Tl<sub>3</sub>TeBr (No. 12), +3% biaxial strain parallel to (100), zero out-of-plane strain; HLE17; calculated smallest direct gap 1.480 eV
Y2ScInN4 (Cmmm), at 5 GPa; HSE06; calculated smallest direct gap 1.901 eV
RbCdAsBr<sub>3</sub>Cl<sub>3</sub> (No. 1); PBE0+SOC; calculated smallest direct gap 4.699 eV
CdZn₃SeTeS₂ (Pmm2); GLLB-SC; calculated smallest direct gap 1.599 eV
Li2CaMgBr4Cl2 (P1), +2% uniaxial strain along [010], other dimensions held; M11; calculated smallest direct gap 10.55 eV
Zn<sub>2</sub>STe (No. 115); r2SCAN-L; calculated smallest direct gap 1.227 eV
B<sub>3</sub>N<sub>2</sub>As (No. 119); HSE12s; calculated smallest direct gap 1.974 eV
SnBr<sub>2</sub>I<sub>2</sub> (No. 15); MGGAC; calculated smallest direct gap 3.159 eV
CaRe<sub>2</sub>O<sub>8</sub> (No. 164); LDA (remark: doubtful: it relaxed to a cell whose proportions differ from the given one's by over 8%); calculated smallest direct gap 3.689 eV
In3AlP3Sb (Pmm2); HSE06; calculated smallest direct gap 1.202 eV
BiGaF6 (R-3); GLLB-SC; calculated smallest direct gap 7.906 eV
GaN; HSE06; calculated smallest direct gap 3.192 eV [lab value: band gap = 3.3 eV (0 K, direct)]
Fr<sub>2</sub>Na<sub>3</sub>Cl<sub>5</sub> (No. 12); HSE06; calculated smallest direct gap 5.683 eV
B<sub>3</sub>PAsSb (No. 156), [0001] axis strained uniaxially by +0.8%; PBEsol+D3(BJ); calculated smallest direct gap 1.516 eV
ZnAlAsSe (No. 160), -1% (0001) biaxial strain; GW (G₀W₀@r2SCAN); calculated smallest direct gap 2.717 eV
Rb<sub>4</sub>LiH<sub>5</sub> (No. 166); r2SCAN; calculated smallest direct gap 3.331 eV
Li5PS (P4/mmm); r2SCAN; calculated smallest direct gap 2.529 eV
2H-CuAlO<sub>2</sub> (No. 194), P = 4 GPa; HSE06; calculated smallest direct gap 4.079 eV
Sc<sub>2</sub>InN<sub>3</sub> (No. 71), uniaxial ε_[100] = +3%, ε<sub>⊥</sub> = 0; GLLB-SC; calculated smallest direct gap 3.171 eV
ZrSn<sub>2</sub>S<sub>2</sub>Se<sub>4</sub> (No. 12), P = 0.5 GPa; optB86b-vdW; calculated smallest direct gap 0.523 eV
Mg<sub>2</sub>Si<sub>2</sub>Bi<sub>3</sub>Sb (No. 5); r2SCAN; calculated smallest direct gap 0.316 eV
Ag<sub>3</sub>PSe<sub>4</sub> (No. 31); vdW-DF3-opt1; calculated smallest direct gap 0.480 eV
LaSI (No. 166); HSE06+D3(BJ); calculated smallest direct gap 3.901 eV
VRuP (No. 216), using the VRuAs cell parameters; M08-HX; calculated smallest direct gap 4.210 eV